Computed values

At the r2SCAN meta-GGA level, CuGe2P3 (space group Cc, no. 9) shows a calculated band gap of 0.18 eV. As measured, CuGe2P3 (phase not stated) has a band gap of 0.9 eV (298 K).
According to HSE06 hybrid DFT, MgBeTe2 (space group I-42d, no. 122) has a calculated band gap of 2.86 eV.
At the HSE06 hybrid DFT level, YBO3 (space group Cmcm) shows a calculated band gap of 7.08 eV.
At the HSE06 hybrid DFT level, DySnSbO6 (space group P312) (remark: 4f levels left out) shows a calculated band gap of 4.91 eV.
According to r²SCAN+rVV10, Ho4OsTe (space group P21/m, no. 11) (remark: 4f levels left out) has a calculated band gap of 0.00 eV.
According to HSE06+D3, DySbTe3 (space group R3m, no. 160) (remark: 4f levels left out) has a calculated band gap of 0.78 eV.
At the HSE06 hybrid DFT level, La16CoO16Se3S8 (space group Cm, no. 8) shows a calculated band gap of 1.61 eV.
At the HSE06 hybrid DFT level, K3Ca2SbO6 (space group C2/m, no. 12) shows a calculated band gap of 4.60 eV.